Calculated properties

solid Mo(C5H5)(allyl)(CO)2, hypothetical molecular solid isotypic with the chromium analogue, ordered approximant of a disordered crystal, P21/c, Z(primitive) = 8 | r²SCAN-D4//rev-vdW-DF2 (remark: the same calculation in rev-vdW-DF2 missed its lab check on differences between like compounds; melting and decomposition are ignored; this method overstates metal-organics' vapor pressures, on average over tenfold) | log10(p_vap/Pa) at 25 °C: 1.1 | log10(p_vap/Pa) at 75 °C: 3.2 | log10(p_vap/Pa) at 125 °C: 4.7 | solid–vapour equilibrium temperature at 1 Torr: 321 K
solid Fe(C10H14O2)(CO)3 (C10H14O2 has SMILES CCCC(=O)OC1=CC=CCC1), molecular crystal, space group P21/c, Z = 4 in the primitive cell | PBE0-D4//rev-vdW-DF2 (remark: the same calculation in rev-vdW-DF2 missed its lab check on differences between like compounds; melting and decomposition are ignored; this method overstates metal-organics' vapor pressures, on average over tenfold) | log10(p_vap/Pa) at 25 °C: 1.7 | log10(p_vap/Pa) at 50 °C: 2.9 | log10(p_vap/Pa) at 100 °C: 4.8 | log10(p_vap/Pa) at 150 °C: 6.2 | solid–vapour equilibrium temperature at 1 Torr: 306 K